First-principles data

optB86b-vdW gives HgK2I2F2 (space group I4/mmm, No. 139) a calculated density of 4.86 g/cm³ and an energy relative to competing phases of 86 meV/atom.

HSE predicts that CuNaTe (space group Pnma, No. 62) has a calculated minimum direct band gap of 1.60 eV.